Q: What does DFT-r2SCAN give for an O atom (bonded to 1 In, 1 Ga and 1 Zn; 3.00 Å from the defect) at interstitial H (charge +1; as a hydroxyl; nearest metals Zn at 2.6 Å, In at 2.7 Å, In at 2.8 Å, Ga at 3.2 Å and Ga at 3.2 Å) in amorphous InGaZnO4 of low density (5.53 g/cm³) (remark: such values missed their lab check; a learned potential made the glass; includes a lasting rearrangement of the glass)?
A: The NQCC C_Q for ¹⁷O is 5.25 MHz and the asymmetry parameter of the nuclear quadrupole interaction is 0.83.